- SiI3 on Si-terminated TaSi2(10-12): optB88-vdW//rev-vdW-DF2 (remark: the same calculation in rev-vdW-DF2 missed its lab check; some starts fell apart, so it may be short-lived) energy of formation from HI(g), SiH4(g) and H2(g) -3.58 eV
- MoP (P-6m2), free-standing 1.75 nm thick (0001) film, 11 atomic layers, both faces Mo-terminated, with 5.5 H atoms/nm² adsorbed in an ordered layer on the top face, 300 K, current along [1-100]: PBEsol on rescaled r²SCAN geometries (remark: not checked against measurements) width-normalised Sharvin conductance GSh/W 13.6 G₀/nm, ballistic Landauer conductance per cross-sectional area G/A 0.605 ×10¹⁵ S/m², ballistic conductance per unit area relative to bulk 0.976, bulk-normalized conductivity (CRTA, same τ as bulk) 0.594, G_bal/G_bal,clean along the same crystal direction 0.956
- amorphous InGaZnO4 (cooled at 270 K/ps), O atom (bonded to 2 In, 1 Ga and 1 Zn at 1.87 to 2.30 Å), defect-free, quenched sample 4: HSE06 on r²SCAN geometries (remark: such values missed their lab check; a learned potential made the glass; the sign means little, as η is near 1) ¹⁷O quadrupolar coupling constant C_Q 1.07 MHz
- the gas-phase reaction WOCl4(NHMe2) → WOCl4 + HNMe2: PBE0-D3(BJ) interatomic distance from tungsten to the nitrogen atom of the leaving ligand in the reactant 2.492 Å, overall Wiberg-Mayer bond order between the leaving ligand and the rest of the complex 0.24, relaxed force constant of the cleaved bond, before cleavage 68 N/m, sum of Bader atomic charges over the leaving ligand in the reactant 0.09 e, De (frozen fragment geometries) 133 kJ/mol
- rutile tin(IV) oxide (P42/mnm), F on the O site (FO), q = +1: r²SCAN (remark: such values missed their lab check) O 1s EB(defective) − EB(pristine) in the initial-state picture for an atom 2.6 Å from the defect centre 0.73 eV, initial-state O 1s BE shift vs. the perfect crystal (avg. of 8 atoms, 2.9 Å from defect center) 0.46 eV, initial-state O 1s BE shift vs. the perfect crystal (avg. of 2 atoms, 3.2 Å from defect center) 0.39 eV, O 1s EB(defective) − EB(pristine) in the initial-state picture for an atom 3.4 Å from the defect centre 0.30 eV
- Ruddlesden-Popper Sr2TiO4, (001) film at -0.5% biaxial strain, space group I4/mmm, the ideal Ruddlesden-Popper cell's axes a ≤ b: PBEsol on r²SCAN+rVV10 geometries (remark: not checked against measurements) ⟨Z*aa⟩ of O -2.96 e, average Born effective charge of O along the b axis -2.96 e, mean Z*cc(O) -2.63 e
- crystalline Si3Ge (P-4m2) with 7.5×10²⁰ cm⁻³ of B impurities at 6.25% Ge-site occupancy, ordered alloy, periodic dopants in charge state q = 0, undoped lattice parameters from r2SCAN, w/o SOC: HSE06 on r²SCAN geometries (remark: not checked against measurements) Fermi level penetration into the valence band (rigid bands of the pure host, same hole density) 0.277 eV, D(EF) for rigid bands of the pure host at matched hole density 4.4e+21 per eV per cm³
- an isolated pair of neutral Se and Ru atoms, lowest electronic state found, relative to the separate atoms: scalar-relativistic MP2 (remark: not checked against measurements) interatomic potential at 1 Å 169.6 eV, interatomic potential at 1.1 Å 104.6 eV, interatomic potential at 1.2 Å 63.55 eV, interatomic potential at 1.3 Å 37.65 eV, interatomic potential at 1.4 Å 21.39 eV, interatomic potential at 1.8 Å -1.275 eV